First-principles data

compound, symmetry, theory, unscreened plasma energy of free electrons [eV], least unscreened plasma energy over polarisations [eV], lowest plasmon [eV], plasmonic quality −ε1/ε2 at 633 nm, sunlight absorbed by an opaque piece [%], daylight through a 10 nm film [%]
trigonal intermetallic FeNiGa, P3m1, r2SCAN, 5.93, 5.81, 15.44, 0.12, 41, 31